When Al(CH3)3* dissociation into Al(CH3)2* and CH3* on Cl-precovered Mo(110) (8.0 Cl/nm²) (surface cell area 1.12 nm²) is calculated with rev-vdW-DF2 (remark: the saddle has no imaginary mode on a rigid slab; the layer rearranges into a higher form than its reference, and a lower one may exist), the Al-C distance in the transition state (breaking bond) is 3.04 Å, the net Bader charge on the adsorbate in the transition state is 0.19 e and the zero-point correction to the forward barrier is 0.05 eV.
When an O atom (neighbours Ga at 1.84 Å (which has 4 O), Ga at 1.87 Å (4 O), Zn at 2.06 Å (2 O); 3.32 Å from the defect) at an O vacancy (charge 0; the missing O was bonded to 2 Ga and 2 Zn; nearest metals Zn at 1.6 Å, Zn at 1.6 Å, Ga at 1.9 Å, Ga at 2.5 Å and Ga at 3.5 Å) in amorphous ternary oxide containing gallium and zinc in a mole ratio of 2 to 1 is calculated with r2SCAN ΔSCF (remark: not checked against measurements; a learned potential made the glass), the core-level O 1s binding-energy shift (relative to its element's mean in the defect-free film) is 0.29 eV.
When a Ga DB backed by three N atoms near the interface of SiO2 with the polar faces of GaN (0.7 Å into the GaN from interface 1, the Ga face, (0001), of GaN against SiO2, total charge 0, reaction: Ga• + H2S → Ga-SH + H) is calculated with LC-ωPBE (remark: one path at one site in one model; the dangling bond's spin starts on another atom; the released atom ends up bonded, not free; not checked against measurements), the reaction energy (final less initial state) is 0.61 eV.
When an O atom (bonded to 1 O at 1.44 Å, 1 Hf at 2.06 Å and 1 Y at 2.44 Å; bonded to the added Y; 0.6 Å into the monoclinic HfO2 from the interface) at Y on Hf's site (charge +1; 1.0 Å into the monoclinic HfO2 from the interface) in a stack of HfO2 (monoclinic, (001) orientation) on SiO2 (amorphous) is calculated with PBEsol ΔSCF on HSE06 geometries (remark: atoms' shifts narrowly missed their lab check; one small model of the interface; a final state kept from drawing electrons into an empty level), the core-level O 1s binding-energy shift (relative to the mean line inside the monoclinic HfO2 without the defect) is 2.54 eV, the initial-state part of the O 1s shift (relative to the mean line inside the monoclinic HfO2 without the defect) is 2.38 eV and the final-state (screening) part of the O 1s shift (relative to the mean line inside the monoclinic HfO2 without the defect) is 0.16 eV.
When Be on Ru's site in Ru (P63/mmc) is calculated with optB86b-vdW on r2SCAN geometries (remark: not checked against measurements), the solution energy (against bulk Be) is 0.54 eV.
When the recoil ejection of Zn from the surface of OH-terminated a-InGaZnO4, reconstructed, with 3.4 Cl/nm² substituted for OH (Zn kicked along the outward surface normal, bonded by 3 Zn-O and 1 Zn-Cl bonds, 1.79 Å beneath the topmost atom, 1.16 nm² supercell, T = 0 K) is calculated with r2SCAN molecular dynamics (remark: not checked against measurements; it probably has to squeeze past another atom; a learned potential made the glass; from the kinematics of one elastic head-on hit from behind, so not a sputtering threshold), the minimum He ion energy to give the threshold recoil is 65.3 eV, the minimum Ne ion energy to give the threshold recoil is 19.7 eV, the minimum Ar ion energy to give the threshold recoil is 15.1 eV, the minimum Kr ion energy to give the threshold recoil is 14.4 eV, the minimum Xe ion energy to give the threshold recoil is 16.0 eV and the minimum electron energy to give the threshold recoil is 322 keV.
When a periodically ordered alloy containing 1 Y_Al per 4 Al lattice sites in aluminum nitride (P6_3mc) (wurtzite-type, uncharged Al3YN4 cell in space group P3m1 with full (0001) monolayers of Y, [0001] tensile loading with all other stresses relaxed to zero) is calculated with DFT (r2SCAN) (remark: the cell distorts with no load, and only one orientation of that was followed; a plane has slipped, so the cell is no longer wurtzite), the transverse strain (along [2-1-10], at 13.8% tensile strain) is -1.2 %, the transverse strain (along [2-1-10], at 15% tensile strain) is -1.2 %, the transverse strain (along [2-1-10], at 16.2% tensile strain) is -1.0 % and the transverse strain (along [2-1-10], at 17.5% tensile strain) is -0.9 %.
We ran HSE06-D3//r2SCAN+rVV10 on HCOOH adsorbed on an amorphous HfO2 surface carrying 6.7 F per nm² (coverage 0.84 per nm², reacted: split into CHO2 (on Hf) and H (on O), 1 O-H bond opened) (remark: not checked against measurements; one small patch, and a learned potential made the glass; the surface is metastable, as it has a lower form; other products may be lower) and found that its reactive adsorption energy from the gas (negative if exothermic) is -1.74 eV.